First-principles data

formula & space group & case & functional & remark & computed smallest direct gap [eV] \\
\hline
In2GeTe & I-42d & (110) surface, 4.5 Å film & HSE06 & - & 1.837 \\
GaAl2N3 & - & slab cut parallel to the (010) plane, about 14 Å thick ({110} on the underlying cubic axes) & HSEsol & - & 3.731 \\
SrInAlTe4 (100) & P4/nbm, tetragonal & 4.1 Å film & HSE12 & - & 2.760 \\
Li4BaBi2 (10-10) & R-3m, rhombohedral & 7.0 Å film & HSE12 & doubtful: the cells may differ in a second way, such as a distortion that only some of them made, so their differences needn't come from the stated change & 0.381 \\